Computed values

Q: What does rev-vdW-DF2 give for HfPdIn2 in P4/mmm?
A: The elastic stiffness coefficient c13 is 97.39 GPa, the elastic stiffness coefficient c33 is 133.5 GPa, the elastic stiffness coefficient c44 is 67.21 GPa, the VRH Poisson's ratio is 0.328, the longitudinal acoustic velocity (polycrystalline average) is 3.932 km s⁻¹ and the transverse elastic wave velocity in the polycrystal is 1.991 km s⁻¹.

Q: What does HSE12s give for tetragonal Al2PtPd in #123?
A: The elastic stiffness coefficient c13 is 169.0 GPa, the elastic stiffness coefficient c33 is 208.1 GPa, the elastic stiffness coefficient c44 is 87.84 GPa and the VRH Poisson's ratio is 0.379.

Task: estimate the GGA-PBEsol result for trigonal ordered Cd0.875Zn0.125Te in #156.
Answer: elastic stiffness coefficient c13 28.06 GPa, elastic stiffness coefficient c33 74.31 GPa, elastic stiffness coefficient c44 12.06 GPa, VRH Poisson's ratio 0.346, longitudinal acoustic velocity (polycrystalline average) 3.235 km s⁻¹ and transverse elastic wave velocity in the polycrystal 1.569 km s⁻¹

Task: estimate the GGA-PBEsol result for Al2SSe2 in I41md.
Answer: elastic stiffness coefficient c13 9.42 GPa, elastic stiffness coefficient c33 44.82 GPa, elastic stiffness coefficient c44 17.48 GPa, VRH Poisson's ratio 0.302, longitudinal acoustic velocity (polycrystalline average) 3.839 km s⁻¹ and transverse elastic wave velocity in the polycrystal 2.044 km s⁻¹

Task: estimate the HSE result for In2BiSe in R-3m.
Answer: elastic stiffness coefficient c13 44.93 GPa, elastic stiffness coefficient c33 63.50 GPa, elastic stiffness coefficient c44 23.12 GPa, VRH Poisson's ratio 0.374, longitudinal acoustic velocity (polycrystalline average) 3.010 km s⁻¹ and transverse elastic wave velocity in the polycrystal 1.349 km s⁻¹

Q: What does GGA-PBEsol give for BaSnTe2 in R-3m?
A: The elastic stiffness coefficient c13 is 32.06 GPa, the elastic stiffness coefficient c33 is 58.51 GPa, the elastic stiffness coefficient c44 is 34.61 GPa, the VRH Poisson's ratio is 0.276, the longitudinal acoustic velocity (polycrystalline average) is 3.341 km s⁻¹ and the transverse elastic wave velocity in the polycrystal is 1.859 km s⁻¹.

Task: estimate the GGA-PBEsol result for trigonal CoNi3Mn2 in #156.
Answer: elastic stiffness coefficient c13 127.9 GPa, elastic stiffness coefficient c33 485.7 GPa, elastic stiffness coefficient c44 107.5 GPa, maximum atom-resolved spin moment 1.654 μB, VRH Poisson's ratio 0.286 and longitudinal acoustic velocity (polycrystalline average) 6.773 km s⁻¹

Task: estimate the rVV10 result for InGaS2 in R3m.
Answer: elastic stiffness coefficient c13 14.10 GPa, elastic stiffness coefficient c33 39.78 GPa, elastic stiffness coefficient c44 10.21 GPa and VRH Poisson's ratio 0.269

Q: What does GGA-PBEsol give for InBiS2 in R3m?
A: The elastic stiffness coefficient c13 is 23.16 GPa, the elastic stiffness coefficient c33 is 51.19 GPa, the elastic stiffness coefficient c44 is 13.27 GPa, the VRH Poisson's ratio is 0.311, the longitudinal acoustic velocity (polycrystalline average) is 2.979 km s⁻¹ and the transverse elastic wave velocity in the polycrystal is 1.561 km s⁻¹.

Task: estimate the GGA-PBEsol result for tetragonal TiVCo2Bi2 in #115.
Answer: elastic stiffness coefficient c13 86.48 GPa, elastic stiffness coefficient c33 236.3 GPa, elastic stiffness coefficient c44 32.96 GPa, maximum atom-resolved spin moment 1.262 μB, VRH Poisson's ratio 0.346 and longitudinal acoustic velocity (polycrystalline average) 4.422 km s⁻¹

Task: estimate the GGA-PBEsol result for rhombohedral ZnAl4P4S in #160.
Answer: elastic stiffness coefficient c13 46.38 GPa, elastic stiffness coefficient c33 160.5 GPa, elastic stiffness coefficient c44 38.26 GPa, VRH Poisson's ratio 0.280, longitudinal acoustic velocity (polycrystalline average) 7.252 km s⁻¹ and transverse elastic wave velocity in the polycrystal 4.007 km s⁻¹

Q: What does HISS+SOC give for trigonal LaCu2InO4 in #164?
A: The elastic stiffness coefficient c13 is 94.14 GPa, the elastic stiffness coefficient c33 is 276.2 GPa, the elastic stiffness coefficient c44 is 13.98 GPa, the VRH Poisson's ratio is 0.395, the longitudinal acoustic velocity (polycrystalline average) is 5.255 km s⁻¹ and the transverse elastic wave velocity in the polycrystal is 2.188 km s⁻¹.

Q: What does GGA-PBEsol give for tetragonal RbKCa2As2 in #99?
A: The elastic stiffness coefficient c13 is 16.91 GPa, the elastic stiffness coefficient c33 is 38.04 GPa, the elastic stiffness coefficient c44 is 5.79 GPa, the VRH Poisson's ratio is 0.300, the longitudinal acoustic velocity (polycrystalline average) is 3.571 km s⁻¹ and the transverse elastic wave velocity in the polycrystal is 1.909 km s⁻¹.

Task: estimate the HSE result for tetragonal Ta3Ni in #123.
Answer: elastic stiffness coefficient c13 156.2 GPa, elastic stiffness coefficient c33 274.1 GPa, elastic stiffness coefficient c44 57.30 GPa, VRH Poisson's ratio 0.380, longitudinal acoustic velocity (polycrystalline average) 4.283 km s⁻¹ and transverse elastic wave velocity in the polycrystal 1.886 km s⁻¹

Q: What does GGA-PBEsol give for RuB in P-6m2?
A: The elastic stiffness coefficient c13 is 177.6 GPa, the elastic stiffness coefficient c33 is 763.2 GPa, the elastic stiffness coefficient c44 is 176.6 GPa, the VRH Poisson's ratio is 0.256, the longitudinal acoustic velocity (polycrystalline average) is 7.957 km s⁻¹ and the transverse elastic wave velocity in the polycrystal is 4.559 km s⁻¹.

Q: What does HSE give for hexagonal TaGeSe2 in #187?
A: The elastic stiffness coefficient c13 is 25.53 GPa, the elastic stiffness coefficient c33 is 186.6 GPa, the elastic stiffness coefficient c44 is 12.72 GPa and the VRH Poisson's ratio is 0.298.

Task: estimate the GGA-PBEsol result for rhombohedral CsRhTe2 in #166.
Answer: elastic stiffness coefficient c13 28.09 GPa, elastic stiffness coefficient c33 58.02 GPa, elastic stiffness coefficient c44 24.21 GPa, VRH Poisson's ratio 0.276, longitudinal acoustic velocity (polycrystalline average) 3.401 km s⁻¹ and transverse elastic wave velocity in the polycrystal 1.892 km s⁻¹

Task: estimate the GGA-PBEsol result for MgMoBr6 in R-3.
Answer: elastic stiffness coefficient c13 18.93 GPa, elastic stiffness coefficient c33 58.67 GPa, elastic stiffness coefficient c44 20.48 GPa, VRH Poisson's ratio 0.237, longitudinal acoustic velocity (polycrystalline average) 3.301 km s⁻¹ and transverse elastic wave velocity in the polycrystal 1.938 km s⁻¹

Task: estimate the HISS result for tetragonal AgZn2AlTe4 in #121.
Answer: elastic stiffness coefficient c13 40.93 GPa, elastic stiffness coefficient c33 69.91 GPa, elastic stiffness coefficient c44 30.54 GPa, VRH Poisson's ratio 0.303, longitudinal acoustic velocity (polycrystalline average) 3.844 km s⁻¹ and transverse elastic wave velocity in the polycrystal 2.042 km s⁻¹

Q: What does GGA-PBEsol give for Mg2CdZnTe4 in P-42m?
A: The elastic stiffness coefficient c13 is 34.45 GPa, the elastic stiffness coefficient c33 is 53.03 GPa, the elastic stiffness coefficient c44 is 19.45 GPa, the VRH Poisson's ratio is 0.341, the longitudinal acoustic velocity (polycrystalline average) is 3.553 km s⁻¹ and the transverse elastic wave velocity in the polycrystal is 1.747 km s⁻¹.

Q: What does GGA-PBEsol give for rhombohedral In3Al4As7 in #160?
A: The elastic stiffness coefficient c13 is 35.45 GPa, the elastic stiffness coefficient c33 is 123.8 GPa, the elastic stiffness coefficient c44 is 28.98 GPa, the VRH Poisson's ratio is 0.280, the empirically estimated Vickers hardness is 4.992 GPa and the longitudinal acoustic velocity (polycrystalline average) is 4.836 km s⁻¹.

Q: What does GGA-PBEsol give for tetragonal NbRuRhAl in #99?
A: The elastic stiffness coefficient c13 is 192.4 GPa, the elastic stiffness coefficient c33 is 306.2 GPa, the elastic stiffness coefficient c44 is 110.7 GPa, the ħω_p (directional average) is 4.864 eV, the Drude ħω_p (ab-plane component) is 5.020 eV and the ωp ∥ c is 4.535 eV.

Task: estimate the GGA-PBEsol result for trigonal TlCu3O2 in #164 (remark: doubtful: it relaxed to a cell whose proportions differ from the given one's by over 8%).
Answer: elastic stiffness coefficient c13 23.80 GPa, elastic stiffness coefficient c33 25.26 GPa, elastic stiffness coefficient c44 7.62 GPa, VRH Poisson's ratio 0.376, longitudinal acoustic velocity (polycrystalline average) 2.285 km s⁻¹ and transverse elastic wave velocity in the polycrystal 1.018 km s⁻¹

Q: What does GGA-PBEsol give for rhombohedral LiYTe2 in #166?
A: The elastic stiffness coefficient c13 is 21.36 GPa, the elastic stiffness coefficient c33 is 57.44 GPa, the elastic stiffness coefficient c44 is 19.89 GPa, the VRH Poisson's ratio is 0.247, the longitudinal acoustic velocity (polycrystalline average) is 3.547 km s⁻¹ and the transverse elastic wave velocity in the polycrystal is 2.055 km s⁻¹.